Simulation summary

Sr2Cu2ZnO2S2 in I4/mmm, (103) surface, ending in half a plane of ZnO over Sr; r²SCAN; outward relaxation of surface O atoms relative to the slab center 0.01 angstrom; outward relaxation of surface Zn atoms relative to the slab center -0.15 angstrom
(1 1 1) YTe2 surface in P4/nmm, no. 129, Y-terminated, with Te beneath; r2SCAN+rVV10; outward relaxation of surface Y atoms relative to the slab center -0.46 angstrom
(1 0 1) Cu4Ti3 surface in I4/mmm, no. 139, terminated by half a plane of Ti, with Cu and Ti beneath; r²SCAN; outward relaxation of surface Ti atoms relative to the slab center -0.15 angstrom
Ti5N2 in C2/c, (100) surface, ending in half a plane of Ti over Ti and N; r²SCAN; outward relaxation of surface Ti atoms relative to the slab center -0.27 angstrom
(1 1 0) Heusler SnHfNi2 surface, SnHfNi2-terminated, with SnHfNi2 beneath; r²SCAN; outward relaxation of surface Ni atoms relative to the slab center -0.17 angstrom; outward relaxation of surface Hf atoms relative to the slab center 0.02 angstrom; outward relaxation of surface Sn atoms relative to the slab center 0.14 angstrom
(0 0 1) GaMgN surface in P4/nmm, no. 129, Mg-terminated, with N beneath; r²SCAN; outward relaxation of surface Mg atoms relative to the slab center -0.06 angstrom
(2 -2 1) Ni9CuO10 surface in P-1, no. 2, Ni9CuO10-terminated, with Ni9CuO10 beneath; r2SCAN+U; outward relaxation of surface O atoms relative to the slab center 0.00 angstrom; outward relaxation of surface Ni atoms relative to the slab center -0.03 angstrom; outward relaxation of surface Cu atoms relative to the slab center 0.12 angstrom
SrY2O4 in Pnma, (100) surface, ending in half a plane of Sr over O, O, Y2O, O, O, Y2O, O, O, 2 Sr and O; r²SCAN; outward relaxation of surface Sr atoms relative to the slab center -0.24 angstrom
(1 1 1) Cu2SrO3 surface in Cmmm, no. 65, O-terminated, with Cu beneath; r²SCAN; outward relaxation of surface O atoms relative to the slab center -0.24 angstrom
(0001) Co3HfB2 surface in P6/mmm, no. 191, terminated by half a plane of HfB2, with 3 Co beneath; r²SCAN; outward relaxation of surface Hf atoms relative to the slab center -0.08 angstrom; outward relaxation of surface B atoms relative to the slab center -0.19 angstrom
(1 1 1) CrVO4-type InPO4 surface in Cmcm, no. 63, terminated by half a plane of In, with O beneath; r²SCAN; outward relaxation of surface In atoms relative to the slab center -0.84 angstrom
PtIn2 in Fm-3m, (100) surface, ending in half a plane of In over Pt; r²SCAN; outward relaxation of surface In atoms relative to the slab center -0.22 angstrom
(0 0 1) Zn3Ni2La4 surface in P2/m, no. 10, Zn-terminated, with La beneath; r²SCAN; outward relaxation of surface Zn atoms relative to the slab center -0.23 angstrom
(0 1 -1) CdC12N2H10Br2 surface in P-1, no. 2, H-terminated, with Br beneath; r2SCAN+rVV10; outward relaxation of surface H atoms relative to the slab center 0.08 angstrom
tetragonal zircon BiVO4 in I41/amd, (110) surface, ending in 2 O over BiV; r²SCAN; outward relaxation of surface O atoms relative to the slab center -0.03 angstrom
(0001) Al6Zr10O surface in P-31m, no. 162, terminated by half a plane of Zr, with Zr3Al3 beneath; r²SCAN; outward relaxation of surface Zr atoms relative to the slab center 0.06 angstrom
Ni(BF4)F in C2/c, (010) surface, ending in 2 F over B; r2SCAN+U; outward relaxation of surface F atoms relative to the slab center -0.08 angstrom
(1 0 0) InNi4Y surface in F-43m, no. 216, terminated by half a plane of Y, with 2 Ni beneath; r²SCAN; outward relaxation of surface Y atoms relative to the slab center -0.21 angstrom
(0 0 1) Ba2B2O5 surface in P21/c, no. 14, terminated by half a plane of O, with BO, B, BaO2, Ba, O, O, Ba, BaO2, B, BO, 2 O and BO beneath; r²SCAN; outward relaxation of surface O atoms relative to the slab center -1.11 angstrom
(1 1 0) CrYO4F surface in C2/m, no. 12, F-terminated, with O beneath; r²SCAN; outward relaxation of surface F atoms relative to the slab center 0.37 angstrom
heideite (Ti2FeS4), (1 0 0) slab, terminated by half a plane of Fe, with S beneath; r²SCAN; outward relaxation of surface Fe atoms relative to the slab center -0.60 angstrom
(01-12) NbHf3C4 surface in R-3m, no. 166, terminated by half a plane of C, with half a plane of Hf, half a plane of C and HfNb beneath; r²SCAN; outward relaxation of surface C atoms relative to the slab center -0.23 angstrom
(0 1 0) TiBa2OF6 surface in Cc, no. 9, F-terminated, with BaF beneath; r²SCAN; outward relaxation of surface F atoms relative to the slab center -0.04 angstrom
(0 0 1) TaTi4C4 surface in I4/m, no. 87, TaTi4C4-terminated, with TaTi4C4 beneath; r²SCAN; outward relaxation of surface C atoms relative to the slab center 0.07 angstrom; outward relaxation of surface Ti atoms relative to the slab center -0.07 angstrom; outward relaxation of surface Ta atoms relative to the slab center -0.18 angstrom
RbMnCl3 in Pm-3m, (211) surface, ending in half a plane of Cl over RbMnCl; r2SCAN+U; outward relaxation of surface Cl atoms relative to the slab center 0.50 angstrom
Cu2HfTe3 in C2/m, (40-1) surface, ending in Te over Cu; r²SCAN; outward relaxation of surface Te atoms relative to the slab center 0.04 angstrom
(1 1 0) MoY2O6 surface in C2/c, no. 15, terminated by half a plane of O, with O, O, Mo, 2 O, Y, half a plane of O and Y beneath; r²SCAN; outward relaxation of surface O atoms relative to the slab center -0.07 angstrom
ScPtSi in Pnma, (101) surface, ending in Sc2PtSi over Pt; r²SCAN; outward relaxation of surface Pt atoms relative to the slab center -0.29 angstrom; outward relaxation of surface Si atoms relative to the slab center -0.06 angstrom; outward relaxation of surface Sc atoms relative to the slab center -0.11 angstrom
(1 0 1) CoZrSi surface in Pnma, no. 62, Zr2Si-terminated, with Co beneath; r²SCAN; outward relaxation of surface Zr atoms relative to the slab center -0.10 angstrom; outward relaxation of surface Si atoms relative to the slab center -0.10 angstrom
(0 1 0) CuIrCo2Zr8 surface in C222, no. 21, terminated by half a plane of Zr, with 2 Zr beneath; r²SCAN; outward relaxation of surface Zr atoms relative to the slab center -0.34 angstrom
(0 0 1) Sr2AgAs2O8 surface in C2/m, no. 12, O-terminated, with O and Sr beneath; r²SCAN; outward relaxation of surface O atoms relative to the slab center -0.06 angstrom
Ca2Pd3Al in R-3m, (10-11) surface, ending in half a plane of Pd over Ca; r²SCAN; outward relaxation of surface Pd atoms relative to the slab center -0.22 angstrom